First-principles data

crystal	symmetry	system	method	remark	result
interstitial F in amorphous In-Ga-Zn oxide (In:Ga:Zn = 4:1:1)	-	at a site where it rests at charge -1 as a fluoride ion, with F bonded to In at 2.16 Å, In at 2.26 Å, In at 2.38 Å, Fermi level at the conduction band minimum, against ½F2	HSE06 (relaxed in HSE06)	a learned potential made the glass; not checked against measurements; one site in one model	E^f (q = -1) -2.74 eV
perovskite-type CaTiO3 co-doped on the Ti sublattice with 1 Y and 1 Nb per 8 formula units	-	lowest arrangement found, stress-free, space group P1	r2SCAN+rVV10	not checked against measurements	calculated energy gap 2.77 eV
diamond cubic Si	Fd-3m	Ga on Si's site next to a vacancy of Si, charge 0, spin 1/2, about Cs symmetry, nucleus: Si with 3 Si at 2.34 to 2.35 Å, with the most spin	PBEsol on HSE06 geometries	-	Voronoi spin population of the atom 0.378 electrons
dissociation of adsorbed CH2C(O)O into adsorbed CHC(O)O and H on Ru(10-11)	-	-	harmonic transition-state theory on RPBE//rev-vdW-DF2	-	lg(k_fwd/s⁻¹) at 200 °C 9.0; lg(k_fwd/s⁻¹) at 300 °C 9.9; lg(k_fwd/s⁻¹) at 400 °C 10.5; log10 of the reverse rate constant in s⁻¹ at 300 °C, per site at unit coverages 7.6
gas-phase dissociative ionization e⁻ + Y(SMe)3 → Y(SMe)2 + SMe⁺ + 2 e⁻	-	-	r2SCAN-D4//ωB97X-D3(BJ)	not checked against measurements	thermodynamic threshold (T = 0 K) 12.87 eV
gaseous NiPr2⁺	-	rearranged, cation of: diisopropylaminyl radical	ωB97M-V//ωB97X-D3(BJ)	-	spin multiplicity of the ground state 1
the aqueous cleavage of the Si-N bond of Si(NH2)(OH)2-NHSiH3 (a cluster model of silicon nitride) by acid hydrolysis with H3O⁺	-	3 further explicit waters, etchant at 1 mol/L, associative path	DLPNO-CCSD(T)/CBS//B3LYP-D4 plus ωB97M-V/SMD solvation	this method missed its lab check	G(reactant complex) − G(separated reactants) at 25 °C -12.5 kJ/mol; ΔG‡(TS1) vs. separated reactants (Si–O formation, 25 °C) 6.6 kJ/mol; ΔG(INT1, adduct) at 25 °C relative to separated reactants -5.5 kJ/mol; Gibbs free energy of the second intermediate (adduct) relative to the separated reactants at 25 °C 10.3 kJ/mol; Gibbs free energy of TS3 (H transfer) relative to the separated reactants at 25 °C 11.8 kJ/mol; relative Gibbs energy of intermediate 3 (adduct, 25 °C, separated reactants = 0) -41.1 kJ/mol
amorphous InGaZnO4	-	reaction Zn-O + HF → Zn-F + H-O of one molecule with one Zn-O bond, at one 2.08 Å bond picked as typical, with the attacked Zn bonded to 5 O, and the leaving O to 3 Zn and 1 In at angles of 86°, 110° and 116° to the bond, before the molecule comes	r2SCAN+rVV10	a learned potential made the glass	partial charge of the attacked zinc from Bader analysis 1.33 e; net atomic charge of the leaving O from Bader analysis -1.26 e
wurtzite Al0.75Sc0.25N alloyed with Ga at 16.7% of the cation sites	-	stress-free, one quasi-random Al28Sc12Ga8N48 cell, single domain	r2SCAN+rVV10	this method missed its lab check	piezoelectric strain coefficient d33 12.4 pm/V; piezoelectric strain coefficient d31 -4.8 pm/V; piezoelectric strain coefficient d15 -2.8 pm/V; piezoelectric strain coefficient d33,f of a laterally clamped film, along c 7.77 pm/V
SiBr3* → SiBr2* + Br* on the Si-terminated (10-11) surface of hexagonal MoSi2	-	-	r2SCAN+rVV10//rev-vdW-DF2	the same calculation in rev-vdW-DF2 missed its lab check; the surface itself rearranges	energy barrier for the surface reaction from the adsorbed initial state 0.16 eV
reaction WCl5(g) + 9/2 SiH2Cl2(g) → WSi2(s) + 5/2 SiCl2(g) + 9 HCl(g)	-	-	ωB97M(2) with measured sublimation enthalpies and rev-vdW-DF2's formation energy of the solid	the same calculation in ωB97M-V missed its lab check	enthalpy of reaction at 298 K 5.87 eV
dissociation of SiH2(NH2) into SiH(NH2) and H in the gas phase	-	-	CCSD(T)//ωB97X-D3(BJ)	not checked against measurements	D_0 2.15 eV
the gas-phase dissociative ionization e⁻ + CH2CN → CHCN⁺ + H + 2 e⁻	-	parent molecule: cyanomethyl radical	r2SCAN-D4//ωB97X-D3(BJ)	not checked against measurements	thermodynamic threshold (T = 0 K) 14.99 eV
zinc oxide (ZnO)	-	Cu substitutional on Zn next to an O vacancy (Cu_{Zn}–V_{O}), charge +2, spin 1/2, about Cs symmetry, nucleus: Zn with 4 O at 1.95 to 1.97 Å, 3.33 Å from the atom with the most spin, mean of 2 alike	HSE06	the isotropic part lacks core polarization	isotropic hyperfine coupling constant of ⁶⁷Zn -1.44 MHz; ⁶⁷Zn anisotropic hyperfine constant b (A∥ = a + 2b) 0.25 MHz
3-layer stack of BN in Ab Bc Cb stacking	-	sites lettered from the bottom, anions in capitals	rev-vdW-DF2 with spin-orbit coupling	not checked against measurements	layer 2 contribution to the CBM (layers counted from the bottom) 51 %; layer 3 contribution to the CBM (layers counted from the bottom) 34 %
amorphous indium gallium zinc oxide with an atomic ratio of In:Ga:Zn = 2:1:1	-	Zn atom (bonded to 4 O; 2.69 Å from the defect) at interstitial H (charge -1; as a hydroxyl; nearest metals In at 2.5 Å, Zn at 2.5 Å, In at 2.6 Å, In at 2.6 Å and Zn at 2.7 Å)	HSE06 on r2SCAN geometries	such values missed their lab check; a learned potential made the glass; metals trap two of the electrons, and in HSE06 such forms are almost never as stable as charge +1	⁶⁷Zn quadrupole coupling C_Q (eQV_zz/h) 34.4 MHz